Simulation summary

crystal	space group	measured	method	formation energy [eV per atom]
Al9Tb2Ti	P4/mmm	-	r²SCAN	-0.43
BaNb2O6	Pmc2_1	-	r2SCANh	-3.11
epsilon-O5PV	Cc	O5PV (phase not stated): formation enthalpy -1658.5 kJ/mol (298 K)	r²SCAN	-2.44
AuBi3Se2	P-3m1	-	r2SCAN+rVV10	-0.20
ScPd5Se	P4/mmm	-	r²SCAN	-0.62
Sc3CuN	Imma	-	r²SCAN	-1.00
NiPdO2	R-3m	-	r²SCAN	-0.90
Ba2CoCu2DyO7	Pmmm	-	r²SCAN	-2.16
S2SnTi	R-3m	-	r²SCAN	-1.12
rutile HfO2	P42/mnm	HfO2 (phase not stated): formation enthalpy -1094 kJ/mol, or -3.78 eV/atom	HSE	-3.60
B2CaHfO6	R-3	-	r²SCAN	-3.21
Ag16B15GaSe32	I-4	-	r2SCANh	-0.18
ZnSiF6	R-3	-	r²SCAN	-3.12
Ag2HgS3SeSi	Cm	-	r²SCAN	-0.39
Ce3SiS2	Immm	-	r2SCAN+rVV10	-1.82
BiAl(BO3)2	C2	-	HSE	-2.36